First-principles data

ZrN/o-HfO₂/ZrN stack in short circuit ((001)-oriented Pca2_1 film, N-terminated (111) electrodes), thickness: 8 cation planes, electrodes: ZrN (B1) strained to the film, model: abrupt single-domain, P reference: cubic fluorite / PBEsol on r2SCAN+rVV10 geometries (remark: not checked against measurements; the electrode is strained by up to 6.9%; an electrode reconstructed) / out-of-plane electric field in the film (negative if it opposes the polarization) 6.4 MV/cm